DFT results

crystal; symmetry; system; functional; remark; result; experiment
ordered Hf₀.₅Ti₁.₅Cu; #99; (110)-oriented surface, 6.3 Å film; vdW-DF3-opt1; -; calculated E_gap 0.00 eV; -
Ir-Co compound Ir₄Co₅; #139; -; PBEsol; -; V/N 12.0 Å³ per atom; -
ordered In₀.₅Al₀.₅N; #33; (010)-oriented surface, 6.6 Å film; r2SCAN; -; calculated smallest direct gap 1.625 eV; In0.5Al0.5N (alloy, wurtzite, P63mc): optical gap = 2.56 eV (film, sputtered on sapphire, degenerate n-type 10^20-10^21 cm-3, Burstein-Moss shifted)
TiMo₂TaS₈ (titanium molybdenum tantalum sulfide); #187; -; LDA; doubtful: it includes the strain energy of another functional's geometry; heat of formation -1.16 eV per atom; -